Calculated properties

When δ-TaNi₃ is calculated with MACE-MPA-0 (machine-learned potential), the formation energy is -0.36 eV/atom.
When MgSiSb2 (Pna21) is calculated with PBEsol, the formation energy is -0.01 eV/atom.
When orthorhombic TaIr (Pnma) is calculated with r2SCAN+SOC (remark: doubtful: it relaxed to a cell whose proportions differ from the given one's by over 8%), the formation energy is -0.65 eV/atom.
We ran optB88-vdW on tetragonal AgCd₂GaSe₄ (I-42m) and found that its formation energy is -0.52 eV/atom.
When Sn3Si5 (I-42m) is calculated with LDA (remark: doubtful: it includes the strain energy of another functional's geometry), the formation energy is 0.12 eV/atom.
When cubic K₂GeH₆ (Fm-3m) is calculated with mBEEF, the formation energy is -0.08 eV/atom.
We ran WC on L10 InMg (remark: doubtful: it includes the strain energy of another functional's geometry) and found that its formation energy is -0.13 eV/atom.
We ran vdW-DF-cx on orthorhombic La₂Ru₂Zn (Immm) (remark: doubtful: it includes the strain energy of another functional's geometry) and found that its formation energy is -0.22 eV/atom.
When cubic HfZr₃Ir₄As₄ (P-43m) is calculated with HSE06, the formation energy is -1.15 eV/atom.
We ran r2SCAN+SOC on PbZnSe2 (Cm) and found that its formation energy is -0.58 eV/atom.
We ran r2SCAN+D3(BJ) on CuC4N3 (Ima2) (remark: doubtful: it relaxed to a cell whose proportions differ from the given one's by over 8%) and found that its formation energy is 0.39 eV/atom.
We ran rVV10 on monoclinic MoWOF₈ (Cm) (remark: doubtful: the cells may be in different spin or electronic states, so their differences needn't come from the stated change) and found that its formation energy is -2.58 eV/atom.
We ran rMS-RPBEl on trigonal Sc₂HfN₃ (P-3m1) and found that its formation energy is -1.81 eV/atom.
When rhombohedral ScInSb₂Te₆ (R3m) is calculated with optB86b-vdW (remark: doubtful: it includes the strain energy of another functional's geometry), the formation energy is -0.41 eV/atom.
We ran MACE-MPA-0 (machine-learned potential) on orthorhombic Pd₄SiGe (Imma) and found that its formation energy is -0.55 eV/atom.
When tetragonal LaNiSiN (P4/nmm) is calculated with BEEF-vdW (remark: doubtful: it includes the strain energy of another functional's geometry), the formation energy is -1.07 eV/atom.